Relaxed structures from a DFT study of these cases:
- bis(ethylcyclopentadienyl)ruthenium adsorbed on a full inhibitor layer of aniline (bound by aniline → C6H6N* + ½ H2; 2.7 per nm²) on bare W(110)
- the reaction Ru(EtCp)2 → C14H17Ru* + H* (by C-H scission; Ru(EtCp)2 = bis(ethylcyclopentadienyl)ruthenium) at a full inhibitor layer of aniline (bound by aniline → C6H6N* + ½ H2; 2.7 per nm²) on bare W(110)
- the reaction [C6H5N]H* + Ru(EtCp)2 → [C6H5N]Ru(EtCp)* + EtCpH (Ru(EtCp)2 = bis(ethylcyclopentadienyl)ruthenium) at a full inhibitor layer of aniline (bound by aniline → C6H6N* + ½ H2; 2.7 per nm²) on bare W(110)
- the reaction Ru(EtCp)2 → Ru(EtCp)* + EtCp* (Ru(EtCp)2 = bis(ethylcyclopentadienyl)ruthenium) at a full inhibitor layer of aniline (bound by aniline → C6H6N* + ½ H2; 2.7 per nm²) on bare W(110)
- bis(ethylcyclopentadienyl)ruthenium adsorbed on a full inhibitor layer of aniline (bound by aniline → C6H6N* + ½ H2; 2.7 per nm²), less one molecule per cell, on bare W(110)
- the reaction Ru(EtCp)2 → C14H17Ru* + H* (by C-H scission; Ru(EtCp)2 = bis(ethylcyclopentadienyl)ruthenium) at a full inhibitor layer of aniline (bound by aniline → C6H6N* + ½ H2; 2.7 per nm²), less one molecule per cell, on bare W(110)

They can include metastable forms and reference structures, such as a clean host or a free molecule. Learned potentials proposed many of the starting structures, and made any amorphous part.

A slab (C31H32N4RuW84), relaxed in r2SCAN+rVV10 with the first 42 atoms held:
152
Lattice="12.9382 0 0 -5.9863 11.47 0 0 0 30" pbc="T T F"
W 3.862 0.273 6
W 11.586 0.819 6
W 6.373 1.365 6
W 1.159 1.912 6
W 8.883 2.458 6
W 3.669 3.004 6
W -1.545 3.55 6
W 6.179 4.096 6
W 0.965 4.643 6
W 8.69 5.189 6
W 3.476 5.735 6
W -1.738 6.281 6
W 5.986 6.827 6
W 0.772 7.374 6
W 8.497 7.92 6
W 3.283 8.466 6
W -1.931 9.012 6
W 5.793 9.558 6
W 0.579 10.104 6
W -4.635 10.651 6
W 3.09 11.197 6
W 0 0 8.235
W 7.724 0.546 8.235
W 2.51 1.092 8.235
W 10.235 1.639 8.235
W 5.021 2.185 8.235
W -0.193 2.731 8.235
W 7.531 3.277 8.235
W 2.317 3.823 8.235
W 10.042 4.37 8.235
W 4.828 4.916 8.235
W -0.386 5.462 8.235
W 7.338 6.008 8.235
W 2.124 6.554 8.235
W -3.09 7.101 8.235
W 4.635 7.647 8.235
W -0.579 8.193 8.235
W 7.145 8.739 8.235
W 1.931 9.285 8.235
W -3.283 9.832 8.235
W 4.441 10.378 8.235
W -0.772 10.924 8.235
W 6.335 1.368 10.427
W 6.205 4.094 10.442
W 3.285 8.456 10.446
W 3.12 11.178 10.436
W 3.867 0.253 10.451
W 11.585 0.832 10.458
W 1.144 1.916 10.499
W 8.875 2.474 10.506
W 3.645 3.005 10.46
W -1.569 3.545 10.479
W 0.977 4.627 10.472
W 8.699 5.193 10.482
W 3.463 5.744 10.482
W -1.751 6.289 10.472
W 6.001 6.836 10.468
W 0.764 7.389 10.468
W 8.486 7.933 10.485
W -1.923 9.013 10.468
W 5.805 9.552 10.513
W 0.572 10.082 10.474
W -4.631 10.646 10.478
W 7.735 0.56 12.475
W 5.065 2.131 12.621
W 4.879 4.838 12.59
W -0.389 5.483 12.594
W 2.148 6.542 12.644
W -3.096 7.139 12.615
W 4.401 10.403 12.59
W 12.902 0.05 12.694
W 2.613 1.072 12.658
W -0.176 2.77 12.667
W 7.587 3.381 12.733
W 7.305 6.041 12.675
W 4.641 7.617 12.748
W -0.544 8.15 12.728
W 1.948 9.227 12.726
W -3.292 9.824 12.683
W -0.731 10.834 12.736
W 10.223 1.679 12.796
W 2.292 3.819 12.802
W 10.032 4.41 12.781
W 7.114 8.818 12.775
N 6.642 2.029 13.925
H 11.029 2.478 14.326
N 1.07 2.754 14.414
N 2.699 5.398 14.372
N -2.959 5.848 14.396
C 8.507 0.617 14.513
C 7.07 0.867 14.544
H -0.412 5.308 14.464
C 1.238 1.325 14.617
C 4.074 5.803 14.578
C 2.852 10.639 14.56
C 2.572 0.812 14.841
C 5.012 4.719 14.775
C 6.426 5.057 14.774
C -0.651 6.465 14.751
C 5.865 7.487 14.834
C -4.41 9.925 14.849
C -3.249 10.815 14.805
C 0.027 11.352 14.815
C 0.094 0.492 14.896
H 9.117 5.747 14.913
C 6.874 6.418 14.874
C 4.443 7.182 14.888
C 1.865 9.634 14.915
C 0.455 9.978 14.903
H 3.894 10.395 14.86
C 7.204 10.546 14.903
Ru 9.528 2.386 15.143
H 7.108 4.294 15.141
H 2.171 5.291 15.238
C -2.03 6.533 15.158
H 12.115 0.933 15.264
H 0.823 3.263 15.261
H 4.675 3.805 15.252
H -2.384 10.426 15.333
H 3.258 1.417 15.426
H 6.145 8.372 15.386
H -4.274 9.011 15.417
H -0.209 9.289 15.406
H 6.397 10.014 15.386
H 5.201 0.21 15.462
H 7.731 6.619 15.51
H 1.334 6.919 15.469
H 3.781 7.808 15.476
H 2.17 8.787 15.512
C 0.286 6.951 15.72
H -0.886 4.51 16.443
C -2.407 7.172 16.352
H -3.462 7.25 16.597
H 9.212 4.921 16.797
H -0.319 2.908 16.928
C 8.213 2.921 16.931
H 7.159 3.152 16.886
C 9.296 3.848 16.854
C -0.097 7.503 16.923
C 10.52 3.127 16.987
C 8.768 1.629 17.114
C 10.184 1.739 17.146
H 8.207 0.708 17.171
C -1.048 3.694 17.151
C -1.455 7.636 17.24
H 10.888 0.937 17.309
H 0.66 7.875 17.605
H -1.761 8.091 18.174
C -0.822 4.209 18.575
H 0.188 4.605 18.687
H -1.525 5.012 18.805
H -0.965 3.41 19.305

A slab (C32H36N3RuW84), relaxed in r2SCAN+rVV10 with the first 42 atoms held:
156
Lattice="12.9382 0 0 -5.9863 11.47 0 0 0 27.5" pbc="T T F"
W 3.862 0.273 6
W 11.586 0.819 6
W 6.373 1.365 6
W 1.159 1.912 6
W 8.883 2.458 6
W 3.669 3.004 6
W -1.545 3.55 6
W 6.179 4.096 6
W 0.965 4.643 6
W 8.69 5.189 6
W 3.476 5.735 6
W -1.738 6.281 6
W 5.986 6.827 6
W 0.772 7.374 6
W 8.497 7.92 6
W 3.283 8.466 6
W -1.931 9.012 6
W 5.793 9.558 6
W 0.579 10.104 6
W -4.635 10.651 6
W 3.09 11.197 6
W 0 0 8.235
W 7.724 0.546 8.235
W 2.51 1.092 8.235
W 10.235 1.639 8.235
W 5.021 2.185 8.235
W -0.193 2.731 8.235
W 7.531 3.277 8.235
W 2.317 3.823 8.235
W 10.042 4.37 8.235
W 4.828 4.916 8.235
W -0.386 5.462 8.235
W 7.338 6.008 8.235
W 2.124 6.554 8.235
W -3.09 7.101 8.235
W 4.635 7.647 8.235
W -0.579 8.193 8.235
W 7.145 8.739 8.235
W 1.931 9.285 8.235
W -3.283 9.832 8.235
W 4.441 10.378 8.235
W -0.772 10.924 8.235
W 11.601 0.831 10.44
W -1.544 3.569 10.444
W 3.281 8.45 10.437
W 0.585 10.103 10.445
W 3.119 11.175 10.424
W 3.869 0.26 10.451
W 6.36 1.367 10.472
W 1.159 1.93 10.493
W 8.89 2.462 10.474
W 3.658 3.015 10.473
W 6.2 4.078 10.459
W 0.976 4.654 10.47
W 8.68 5.192 10.475
W 3.464 5.745 10.481
W -1.762 6.288 10.501
W 6.001 6.829 10.479
W 0.748 7.386 10.462
W 8.488 7.932 10.492
W -1.925 9.013 10.495
W 5.799 9.55 10.505
W -4.631 10.644 10.487
W 7.885 0.549 12.612
W 2.617 1.091 12.648
W 10.305 1.678 12.591
W -0.133 2.8 12.62
W 4.852 4.856 12.645
W 2.068 6.552 12.648
W 4.409 10.42 12.577
W 12.876 0.061 12.682
W 5.046 2.16 12.66
W 7.545 3.251 12.718
W 9.997 4.36 12.702
W -0.421 5.502 12.685
W 7.296 6.056 12.662
W -3.11 7.125 12.728
W 4.601 7.654 12.699
W -0.638 8.202 12.704
W 1.913 9.237 12.662
W -3.335 9.812 12.722
W -0.691 10.914 12.705
W 2.294 3.868 12.807
W 7.12 8.759 12.776
N 6.21 2.121 14.401
N 1.146 2.81 14.375
N 2.574 5.546 14.417
C 10.381 3.058 14.497
C 6.593 0.73 14.551
C 1.243 1.383 14.592
C 9.067 3.773 14.605
C 3.937 5.995 14.588
C 2.478 10.564 14.622
H 10.3 1.955 14.705
C 0.128 9.792 14.684
C 8.015 0.487 14.752
C 2.524 0.771 14.834
C 4.899 4.943 14.815
C 6.303 5.315 14.796
Ru -1.787 5.979 14.8
C 5.693 7.721 14.829
C 1.558 9.459 14.809
C -4.673 9.978 14.818
C -3.425 10.762 14.793
C -0.368 11.159 14.83
C 0.03 0.656 14.881
H 8.239 3.108 14.895
C 6.733 6.689 14.853
C 4.291 7.374 14.863
C 7.01 10.715 14.932
H 3.514 10.402 14.964
H -0.523 9.043 15.124
H 0.989 3.347 15.226
H 6.962 4.59 15.243
H 12.11 1.183 15.268
H 5.984 2.599 15.274
H 2.003 5.563 15.261
H 3.581 8.04 15.331
H 8.582 1.166 15.38
H 3.247 1.319 15.431
C -1.65 3.817 15.416
H 4.568 4.073 15.375
H 7.613 6.923 15.441
H 5.933 8.624 15.365
H -4.604 9.062 15.399
H -2.631 10.301 15.367
H 6.154 10.251 15.395
C 9.35 4.92 15.518
H 0.315 7.152 15.501
H 1.811 8.674 15.514
H -1.198 11.385 15.485
H -0.705 3.405 15.739
H -2.134 8.351 15.736
H 8.566 5.53 15.939
C 10.505 4.609 16.307
C -0.401 7.002 16.305
C -1.627 7.745 16.477
H 2.68 7.061 17.076
H 1.307 4.925 17.174
C -0.003 6.554 17.608
H 10.252 2.339 17.773
C 10.525 4.503 17.795
C -1.942 7.734 17.842
H 8.741 3.25 17.86
C 1.195 5.72 17.925
C 2.496 6.523 18.007
C 9.778 3.226 18.203
H -1.39 4.467 18.171
H 3.357 5.878 18.197
H 10.053 5.373 18.253
H -2.816 8.19 18.288
C -0.926 7.04 18.53
H 2.434 7.265 18.804
H 1.036 5.204 18.877
H 9.771 3.111 19.289
H -0.91 6.834 19.593

A slab (C32H36N3RuW84), relaxed in r2SCAN+rVV10 with the first 42 atoms held:
156
Lattice="12.9382 0 0 -5.9863 11.47 0 0 0 27.5" pbc="T T F"
W 3.862 0.273 6
W 11.586 0.819 6
W 6.373 1.365 6
W 1.159 1.912 6
W 8.883 2.458 6
W 3.669 3.004 6
W -1.545 3.55 6
W 6.179 4.096 6
W 0.965 4.643 6
W 8.69 5.189 6
W 3.476 5.735 6
W -1.738 6.281 6
W 5.986 6.827 6
W 0.772 7.374 6
W 8.497 7.92 6
W 3.283 8.466 6
W -1.931 9.012 6
W 5.793 9.558 6
W 0.579 10.104 6
W -4.635 10.651 6
W 3.09 11.197 6
W 0 0 8.235
W 7.724 0.546 8.235
W 2.51 1.092 8.235
W 10.235 1.639 8.235
W 5.021 2.185 8.235
W -0.193 2.731 8.235
W 7.531 3.277 8.235
W 2.317 3.823 8.235
W 10.042 4.37 8.235
W 4.828 4.916 8.235
W -0.386 5.462 8.235
W 7.338 6.008 8.235
W 2.124 6.554 8.235
W -3.09 7.101 8.235
W 4.635 7.647 8.235
W -0.579 8.193 8.235
W 7.145 8.739 8.235
W 1.931 9.285 8.235
W -3.283 9.832 8.235
W 4.441 10.378 8.235
W -0.772 10.924 8.235
W 11.6 0.831 10.439
W -1.547 3.571 10.448
W 3.282 8.448 10.438
W 0.584 10.102 10.445
W 3.119 11.174 10.426
W 3.867 0.26 10.453
W 6.36 1.365 10.473
W 1.155 1.933 10.486
W 8.888 2.462 10.477
W 3.66 3.017 10.466
W 6.201 4.077 10.46
W 0.975 4.656 10.469
W 8.678 5.191 10.478
W 3.465 5.747 10.481
W -1.761 6.285 10.503
W 6 6.828 10.48
W 0.749 7.384 10.464
W 8.487 7.932 10.495
W -1.926 9.014 10.493
W 5.798 9.548 10.506
W -4.632 10.644 10.48
W 7.882 0.544 12.615
W 2.606 1.105 12.621
W 10.304 1.676 12.593
W -0.128 2.799 12.616
W 4.851 4.849 12.64
W 4.409 10.412 12.579
W 12.881 0.059 12.677
W 5.048 2.155 12.657
W 7.54 3.249 12.726
W 9.985 4.361 12.714
W -0.412 5.498 12.684
W 7.296 6.05 12.672
W 2.074 6.547 12.653
W -3.112 7.123 12.727
W 4.61 7.646 12.714
W -0.633 8.192 12.698
W 1.92 9.233 12.662
W -3.33 9.817 12.73
W -0.696 10.903 12.708
W 2.296 3.86 12.799
W 7.116 8.77 12.77
N 6.204 2.098 14.404
N 1.179 2.753 14.367
N 2.581 5.531 14.418
C 10.382 3.052 14.476
C 6.589 0.706 14.553
C 1.26 1.321 14.578
C 3.948 5.967 14.594
C 2.481 10.547 14.631
H 10.326 1.944 14.69
C 9.073 3.751 14.656
C 0.134 9.765 14.67
C 8.011 0.467 14.758
C 2.531 0.691 14.819
C 4.897 4.902 14.816
C 6.303 5.252 14.824
Ru -1.859 5.993 14.778
C 5.735 7.661 14.837
C 1.564 9.438 14.805
C -4.675 9.925 14.825
C -3.423 10.687 14.838
C -0.371 11.131 14.827
C 0.037 0.61 14.867
H 8.246 3.069 14.899
C 6.756 6.609 14.879
C 4.323 7.341 14.879
C 7.007 10.665 14.913
H 3.516 10.388 14.975
H -0.518 9.013 15.103
H 1.083 3.277 15.236
H 12.13 1.146 15.272
H 5.981 2.574 15.279
C -1.607 3.839 15.32
H 4.547 4.024 15.349
H 6.953 4.508 15.252
H 2.009 5.555 15.259
H -2.287 8.352 15.325
H 8.579 1.151 15.38
H 3.275 1.255 15.373
H 7.655 6.827 15.442
H 3.629 8.005 15.377
H 5.993 8.559 15.375
H -4.625 8.991 15.378
H 6.144 10.207 15.371
H 1.821 8.639 15.494
H -2.661 10.24 15.464
H -1.2 11.342 15.488
H -0.628 3.457 15.556
C 9.347 4.825 15.659
H 0.151 7.266 15.866
H 8.567 5.378 16.161
C -2.029 7.758 16.196
C -2.355 4.565 16.307
C -0.698 7.322 16.538
H 2.075 6.841 17.181
H 1.302 5.258 17.353
C -2.746 7.881 17.427
H -3.774 8.203 17.524
H 10.851 2.311 17.795
C -2.104 4.492 17.775
C 1.674 6.128 17.906
C -0.626 7.194 17.932
H -1.036 4.597 17.983
H 9.267 3.02 18.122
C 10.339 3.137 18.296
H -2.613 5.301 18.297
H 2.502 5.799 18.536
C -1.885 7.573 18.469
C 0.558 6.754 18.732
H 0.961 7.61 19.287
H 10.519 3.044 19.369
H 0.23 6.045 19.502
H -2.137 7.563 19.522

A slab (C32H36N3RuW84), relaxed in r2SCAN+rVV10 with the first 42 atoms held:
156
Lattice="12.9382 0 0 -5.9863 11.47 0 0 0 27.5" pbc="T T F"
W 3.862 0.273 6
W 11.586 0.819 6
W 6.373 1.365 6
W 1.159 1.912 6
W 8.883 2.458 6
W 3.669 3.004 6
W -1.545 3.55 6
W 6.179 4.096 6
W 0.965 4.643 6
W 8.69 5.189 6
W 3.476 5.735 6
W -1.738 6.281 6
W 5.986 6.827 6
W 0.772 7.374 6
W 8.497 7.92 6
W 3.283 8.466 6
W -1.931 9.012 6
W 5.793 9.558 6
W 0.579 10.104 6
W -4.635 10.651 6
W 3.09 11.197 6
W 0 0 8.235
W 7.724 0.546 8.235
W 2.51 1.092 8.235
W 10.235 1.639 8.235
W 5.021 2.185 8.235
W -0.193 2.731 8.235
W 7.531 3.277 8.235
W 2.317 3.823 8.235
W 10.042 4.37 8.235
W 4.828 4.916 8.235
W -0.386 5.462 8.235
W 7.338 6.008 8.235
W 2.124 6.554 8.235
W -3.09 7.101 8.235
W 4.635 7.647 8.235
W -0.579 8.193 8.235
W 7.145 8.739 8.235
W 1.931 9.285 8.235
W -3.283 9.832 8.235
W 4.441 10.378 8.235
W -0.772 10.924 8.235
W 3.281 8.445 10.431
W 0.582 10.1 10.441
W 3.122 11.174 10.426
W 3.866 0.262 10.451
W 11.598 0.83 10.453
W 6.359 1.368 10.468
W 1.154 1.933 10.498
W 8.885 2.466 10.47
W 3.662 3.017 10.469
W -1.55 3.56 10.463
W 6.199 4.081 10.455
W 0.976 4.651 10.472
W 8.679 5.195 10.472
W 3.465 5.746 10.48
W -1.757 6.295 10.495
W 6.002 6.828 10.474
W 0.749 7.384 10.462
W 8.49 7.941 10.493
W -1.924 9.016 10.497
W 5.798 9.548 10.503
W -4.631 10.648 10.483
W 7.863 0.545 12.584
W 2.611 1.101 12.617
W 4.862 4.853 12.642
W 2.082 6.552 12.649
W 1.927 9.245 12.648
W 4.403 10.391 12.587
W -0.015 0.04 12.69
W 10.291 1.688 12.669
W 5.057 2.158 12.656
W -0.117 2.804 12.65
W 7.544 3.248 12.717
W 9.989 4.402 12.663
W -0.409 5.508 12.689
W 7.305 6.055 12.662
W -3.1 7.126 12.737
W 4.619 7.65 12.707
W -0.629 8.196 12.705
W -3.321 9.824 12.726
W -0.694 10.905 12.71
W 2.304 3.871 12.799
W 7.124 8.767 12.761
H 11.074 0.259 13.667
N 6.253 2.122 14.392
N 1.234 2.778 14.39
C 10.433 2.989 14.353
N 2.605 5.56 14.419
C 9.126 3.69 14.545
C 6.647 0.736 14.563
C 1.351 1.357 14.644
C 3.976 5.987 14.591
C 2.496 10.543 14.64
C 8.061 0.474 14.742
C 0.138 9.799 14.703
C 2.616 0.732 14.844
H 8.281 3.025 14.79
C 4.918 4.916 14.816
C 6.328 5.258 14.811
Ru -1.776 5.961 14.763
C 5.774 7.673 14.816
C 1.564 9.455 14.809
C -0.327 11.176 14.834
C 0.139 0.622 14.89
C 6.789 6.615 14.868
C 4.359 7.362 14.867
C -4.56 9.95 14.877
C -3.33 10.725 14.856
C 7.12 10.679 14.944
H 3.526 10.361 14.978
H 12.2 1.15 15.239
H 1.109 3.325 15.242
H 6.979 4.513 15.239
H -0.519 9.065 15.159
H 8.698 1.169 15.275
H 3.401 1.306 15.32
H 6.033 2.608 15.262
C -1.612 3.677 15.294
H 2.039 5.563 15.267
H 6.038 8.576 15.343
H 4.566 4.046 15.363
H 7.681 6.83 15.444
H 3.674 8.036 15.362
H -4.504 9.009 15.415
H 6.254 10.219 15.396
H -2.529 10.269 15.42
C 9.392 4.788 15.516
H 0.307 7.174 15.535
H 1.823 8.639 15.474
H -1.145 11.417 15.497
H -0.633 3.308 15.556
H -2.166 8.323 15.697
H 8.609 5.349 16.005
C 10.593 4.479 16.223
C -0.43 7.006 16.315
C -1.687 7.702 16.442
H 2.597 7.069 16.99
H 1.269 4.932 17.294
H 10.439 2.165 17.634
C -0.066 6.566 17.628
C -2.246 4.33 17.706
H 8.929 3.056 17.839
C -2.058 7.665 17.796
H -1.202 4.299 18.026
C 1.155 5.782 17.984
C 2.44 6.614 17.969
C 9.986 3.033 18.12
H -2.705 5.181 18.21
H 3.318 6.005 18.199
H -2.962 8.09 18.211
C -1.045 7.004 18.517
H 2.377 7.424 18.697
H 1.025 5.342 18.977
H 10.044 2.887 19.2
H -1.06 6.792 19.579

A slab (C32H36N3RuW84), relaxed in r2SCAN+rVV10 with the first 42 atoms held:
156
Lattice="12.9382 0 0 -5.9863 11.47 0 0 0 27.5" pbc="T T F"
W 3.862 0.273 6
W 11.586 0.819 6
W 6.373 1.365 6
W 1.159 1.912 6
W 8.883 2.458 6
W 3.669 3.004 6
W -1.545 3.55 6
W 6.179 4.096 6
W 0.965 4.643 6
W 8.69 5.189 6
W 3.476 5.735 6
W -1.738 6.281 6
W 5.986 6.827 6
W 0.772 7.374 6
W 8.497 7.92 6
W 3.283 8.466 6
W -1.931 9.012 6
W 5.793 9.558 6
W 0.579 10.104 6
W -4.635 10.651 6
W 3.09 11.197 6
W 0 0 8.235
W 7.724 0.546 8.235
W 2.51 1.092 8.235
W 10.235 1.639 8.235
W 5.021 2.185 8.235
W -0.193 2.731 8.235
W 7.531 3.277 8.235
W 2.317 3.823 8.235
W 10.042 4.37 8.235
W 4.828 4.916 8.235
W -0.386 5.462 8.235
W 7.338 6.008 8.235
W 2.124 6.554 8.235
W -3.09 7.101 8.235
W 4.635 7.647 8.235
W -0.579 8.193 8.235
W 7.145 8.739 8.235
W 1.931 9.285 8.235
W -3.283 9.832 8.235
W 4.441 10.378 8.235
W -0.772 10.924 8.235
W 3.87 0.277 10.443
W 0.757 7.402 10.444
W 0.59 10.103 10.434
W 3.115 11.166 10.422
W 11.59 0.839 10.465
W 6.355 1.363 10.465
W 1.151 1.921 10.532
W 8.882 2.453 10.479
W 3.639 3.013 10.483
W -1.556 3.558 10.45
W 6.205 4.08 10.472
W 0.963 4.647 10.497
W 8.69 5.174 10.463
W 3.462 5.743 10.488
W -1.747 6.295 10.465
W 5.999 6.815 10.467
W 8.493 7.916 10.483
W 3.289 8.445 10.451
W -1.924 9.032 10.479
W 5.809 9.552 10.516
W -4.63 10.661 10.501
W 7.849 0.52 12.598
W 10.253 1.694 12.603
W 10.015 4.364 12.612
W 4.854 4.861 12.632
W -0.442 5.53 12.577
W -3.092 7.13 12.621
W -3.277 9.82 12.633
W 4.413 10.412 12.583
W 2.635 1.063 12.71
W 5.032 2.156 12.656
W -0.199 2.794 12.697
W 7.522 3.263 12.721
W 7.367 6 12.712
W 2.056 6.556 12.67
W 4.633 7.617 12.722
W -0.618 8.235 12.655
W 7.103 8.733 12.702
W 1.93 9.238 12.672
W -0.683 10.931 12.7
W 12.801 0.029 12.829
W 2.276 3.909 12.864
N 6.267 2.123 14.375
N 2.665 5.56 14.431
N 1.001 3.094 14.455
C 6.603 0.721 14.558
C 4.046 5.968 14.595
C -5.091 10.359 14.611
C -3.736 11.019 14.588
C 1.02 1.686 14.674
C 0.078 9.773 14.726
C 2.451 10.518 14.705
C 8.019 0.451 14.764
C 2.303 1.011 14.825
C 4.991 4.886 14.812
C 6.408 5.23 14.847
C 1.508 9.438 14.849
C -0.395 11.158 14.835
C 6.844 6.59 14.912
C 4.418 7.341 14.891
C 5.831 7.655 14.852
C -0.217 1.039 15.022
H 7.887 9.321 14.954
H -0.6 9.015 15.134
H 3.474 10.332 15.054
H -2.96 10.467 15.127
C 6.685 11.103 15.075
H 6.033 2.616 15.238
H 0.632 3.637 15.233
H 8.624 1.177 15.299
H 11.876 1.643 15.334
H 7.088 4.491 15.256
H 2.124 5.556 15.294
H 4.639 4.012 15.352
H 7.764 6.795 15.448
H 3.722 8.001 15.393
H 6.088 8.581 15.353
H -1.259 11.405 15.442
H 1.768 8.582 15.464
H 5.84 10.596 15.522
H 2.999 1.404 15.563
H 2.824 3.584 16.334
H 5.81 1.315 17.064
H 7.579 2.94 17.209
H 1.143 1.761 17.403
C 2.564 3.499 17.379
H 6.241 4.075 17.441
H 4.495 5.492 17.369
H 2.326 6.777 17.353
H -2.028 10.995 17.836
C 1.663 2.54 17.94
C 7.152 3.679 17.893
H 7.87 4.496 17.981
C 5.403 1.224 18.059
H 3.64 7.725 18.057
C 3.023 6.835 18.194
C 3.887 5.573 18.274
C 3.049 4.345 18.43
C 4.43 0.263 18.469
Ru 3.632 2.263 18.829
H 4.581 5.656 19.116
H 2.43 6.963 19.101
C 5.784 2.005 19.196
C 6.843 3.062 19.249
C 1.586 2.787 19.345
C 2.438 3.893 19.644
H 7.757 2.622 19.667
C 4.202 0.441 19.867
H 6.531 3.84 19.953
H 0.99 2.233 20.053
C 5.032 1.515 20.312
H -2.464 11.337 20.478
H 2.593 4.328 20.621
H 5.096 1.892 21.322

A slab (C32H36N3RuW84), relaxed in r2SCAN+rVV10 with the first 42 atoms held:
156
Lattice="12.9382 0 0 -5.9863 11.47 0 0 0 27.5" pbc="T T F"
W 3.862 0.273 6
W 11.586 0.819 6
W 6.373 1.365 6
W 1.159 1.912 6
W 8.883 2.458 6
W 3.669 3.004 6
W -1.545 3.55 6
W 6.179 4.096 6
W 0.965 4.643 6
W 8.69 5.189 6
W 3.476 5.735 6
W -1.738 6.281 6
W 5.986 6.827 6
W 0.772 7.374 6
W 8.497 7.92 6
W 3.283 8.466 6
W -1.931 9.012 6
W 5.793 9.558 6
W 0.579 10.104 6
W -4.635 10.651 6
W 3.09 11.197 6
W 0 0 8.235
W 7.724 0.546 8.235
W 2.51 1.092 8.235
W 10.235 1.639 8.235
W 5.021 2.185 8.235
W -0.193 2.731 8.235
W 7.531 3.277 8.235
W 2.317 3.823 8.235
W 10.042 4.37 8.235
W 4.828 4.916 8.235
W -0.386 5.462 8.235
W 7.338 6.008 8.235
W 2.124 6.554 8.235
W -3.09 7.101 8.235
W 4.635 7.647 8.235
W -0.579 8.193 8.235
W 7.145 8.739 8.235
W 1.931 9.285 8.235
W -3.283 9.832 8.235
W 4.441 10.378 8.235
W -0.772 10.924 8.235
W 3.871 0.277 10.445
W -1.556 3.556 10.449
W 0.758 7.402 10.442
W 3.289 8.445 10.45
W 0.591 10.104 10.434
W 3.115 11.166 10.421
W 11.591 0.839 10.464
W 6.355 1.363 10.465
W 1.151 1.922 10.534
W 8.882 2.452 10.479
W 3.639 3.013 10.483
W 6.205 4.08 10.474
W 0.962 4.647 10.497
W 8.688 5.174 10.464
W 3.462 5.742 10.489
W -1.748 6.296 10.463
W 6.001 6.813 10.468
W 8.494 7.915 10.486
W -1.924 9.033 10.479
W 5.81 9.551 10.515
W -4.629 10.661 10.502
W 7.85 0.518 12.596
W 10.253 1.696 12.605
W 10.013 4.363 12.608
W 4.852 4.859 12.635
W -0.439 5.53 12.569
W -3.095 7.133 12.619
W -0.618 8.24 12.648
W -3.279 9.825 12.636
W 4.414 10.412 12.581
W 2.635 1.065 12.71
W 5.033 2.154 12.657
W -0.197 2.795 12.702
W 7.522 3.261 12.721
W 7.367 5.994 12.723
W 2.059 6.555 12.67
W 4.637 7.614 12.719
W 7.104 8.734 12.699
W 1.931 9.234 12.671
W -0.683 10.931 12.708
W 12.8 0.028 12.826
W 2.272 3.911 12.869
N 6.274 2.117 14.375
N 2.662 5.573 14.438
N 1.001 3.105 14.462
C 6.615 0.715 14.553
C 4.044 5.977 14.591
C -5.08 10.366 14.619
C -3.729 11.031 14.596
C 1.018 1.696 14.669
C 0.094 9.768 14.724
C 2.467 10.517 14.689
C 8.033 0.451 14.757
C 2.301 1.024 14.825
C 4.979 4.89 14.823
C 5.845 7.651 14.84
C 1.525 9.433 14.844
C -0.381 11.154 14.842
C 6.397 5.221 14.88
C 6.846 6.576 14.924
C 4.427 7.351 14.88
C -0.218 1.046 15.015
H 7.899 9.332 14.97
H 3.491 10.331 15.035
H -0.585 9.01 15.134
H -2.951 10.484 15.136
C 6.69 11.109 15.073
H 6.046 2.603 15.243
H 8.635 1.172 15.301
H 11.876 1.648 15.333
H 0.656 3.641 15.263
H 7.071 4.478 15.296
H 2.133 5.535 15.311
H 6.107 8.578 15.336
H 4.604 4.018 15.352
H -1.418 4.503 15.388
H 3.741 8.016 15.388
H 7.769 6.781 15.453
H 1.793 8.582 15.463
H 5.847 10.6 15.521
H -1.23 11.398 15.474
H 2.995 1.436 15.553
H 0.233 6.619 15.594
C -1.286 5.121 16.27
C -0.406 6.243 16.385
H 2.732 3.896 16.874
H 0.846 2.001 17.222
H 2.799 6.794 17.299
H 4.221 5.755 17.359
C -2.008 5.004 17.494
C 2.075 3.809 17.729
H 10.189 4.253 17.724
C -0.584 6.835 17.678
H -0.443 8.95 17.702
H 1.093 8.131 17.818
C 1.076 2.802 17.909
Ru 0.115 4.768 17.919
C 3.607 6.441 17.945
H 4.232 7.297 18.207
C 0.059 8.094 18.171
C -1.577 6.056 18.36
C 2.084 4.656 18.886
C 0.453 3.022 19.174
C 3.038 5.769 19.185
H -1.935 6.231 19.363
H -0.345 2.434 19.599
C 0.018 8.255 19.686
C 1.072 4.163 19.772
H 3.862 5.367 19.789
H 2.535 6.507 19.817
H -1.007 8.373 20.043
H 0.58 9.136 19.999
H 0.444 7.379 20.179
H 0.824 4.588 20.733
